First-principles data

tetragonal ZrPd₂In in P4/mmm by vdW-DF3-opt2 => average DOS within approximately ±0.2 eV of the Fermi level 0.618 states/eV per atom, avg. Fermi velocity vF 3.668 10⁵ m/s
trigonal LaGeI in P3̄m1, 2D form, 2 monolayers by r2SCAN+D3(BJ)-ATM+SOC (remark: doubtful) => average DOS within approximately ±0.2 eV of the Fermi level 0.298 states/eV per atom
tetragonal CaSc₄Zn₅ in P4/mmm, (101) facet, slab thickness = 6.6 Å by r2SCAN+D3(BJ) => average DOS within approximately ±0.2 eV of the Fermi level 0.930 states/eV per atom
rhombohedral HfZrSnSe₆ in R3 by rVV10 => average DOS within approximately ±0.2 eV of the Fermi level 0.245 states/eV per atom
Ti2VMo2 in R-3m, (0001) surface, 9.0 Å film by GAM => average DOS within approximately ±0.2 eV of the Fermi level 1.288 states/eV per atom
LaNi3Zn2, (110) film, about 12 Å thick (on the ordered crystal's own axes) by MS-B86bl => average DOS within approximately ±0.2 eV of the Fermi level 0.664 states/eV per atom
tetragonal Sr₅AgZn₄ in P4/mmm, (101) facet, slab thickness = 14.9 Å by HISS => average DOS within approximately ±0.2 eV of the Fermi level 0.625 states/eV per atom
tetragonal Ba₄LaO₅ in I4, (100) facet, slab thickness = 4.3 Å by r2SCAN meta-GGA => average DOS within approximately ±0.2 eV of the Fermi level 0.267 states/eV per atom
orthorhombic SrCaAuAl in Amm2, (110) facet, slab thickness = 7.8 Å by r2SCAN+D3(BJ)+SOC => average DOS within approximately ±0.2 eV of the Fermi level 0.691 states/eV per atom
monoclinic Nb₄Pt in C2/m, (100) facet, slab thickness = 13.2 Å by r2SCAN meta-GGA => average DOS within approximately ±0.2 eV of the Fermi level 1.017 states/eV per atom
LaIrRhSnP in P4/nmm by HSE06 hybrid DFT => average DOS within approximately ±0.2 eV of the Fermi level 0.292 states/eV per atom
Hf6ZrTi2 in P6/mmm by HSEsol => average DOS within approximately ±0.2 eV of the Fermi level 0.566 states/eV per atom
tetragonal Zn₂InAl₂ in I4/mmm, (100) facet, slab thickness = 5.9 Å by DFT-LDA => average DOS within approximately ±0.2 eV of the Fermi level 0.478 states/eV per atom
Pd2Te3 in R-3m, (11-20) surface, 4.0 Å film by HSE06 hybrid DFT => average DOS within approximately ±0.2 eV of the Fermi level 0.222 states/eV per atom
tetragonal Ni₃CuAl₂ in P4/mmm by r2SCAN+rVV10 => average DOS within approximately ±0.2 eV of the Fermi level 0.491 states/eV per atom
orthorhombic TiSi in Cmmm, (100) facet, slab thickness = 12.6 Å by HSEsol (remark: doubtful) => average DOS within approximately ±0.2 eV of the Fermi level 0.402 states/eV per atom